decomposition of chemisorbed or physisorbed CH₃CCH₂ to surface-bound CH₂CCH₂ and H on Al/Ir-terminated IrAl(110) by rev-vdW-DF2 (remark: this method missed its lab check) -> ETS − EIS, with the adsorbed reactant as initial state 0.71 eV
dissociation of adsorbed Al(CH₃)Br into adsorbed AlBr and CH₃ on the Al-terminated Al₃Ti(110) surface by RPBE//rev-vdW-DF2 -> ETS − EIS, with the adsorbed reactant as initial state 0.46 eV
*CH₃CH₂I → *CH₂CH₂I + *H over Ni(111) by RPBE//rev-vdW-DF2 (remark: further bonds break past the saddle) -> ETS − EIS, with the adsorbed reactant as initial state 1.23 eV, apparent activation barrier, referenced to the gas-phase reactant 1.07 eV
*CH₂CHC(C)O → *CHCHC(C)O + *H over Mo(321) by r2SCAN+rVV10//rev-vdW-DF2 (remark: the same calculation in rev-vdW-DF2 missed its lab check) -> ETS − EIS, with the adsorbed reactant as initial state 0.33 eV